DFT results

Formula  Space group  Method  Enthalpy of formation [eV per atom]
monoclinic Sb2SSeTe  Cm  r2SCAN+D3(BJ)  -0.21